Compound & Symmetry & Case & Functional & Mean NN distance [Å] & Vertical distance between the film's topmost and bottommost nuclei [Å] & Minimum interatomic distance [Å] \\
\hline
Pt2Si3 & P63/mmc & (0001) surface, 6.1 Å film & PBE & 2.423 & 4.038 & 2.364 \\
Heusler Ni2MnSb & #225 & (110) surface plane, film thickness 8.4 Å & PBEsol & 2.498 & 7.188 & 2.457 \\
AlInPAs & #9 & (010) surface plane, film thickness 12.2 Å & PBEsol & 2.425 & 10.95 & 2.332 \\
KBiS2 & P4/mmm & (110) surface, 11.8 Å film & PBEsol & 2.735 & 10.06 & 2.576 \\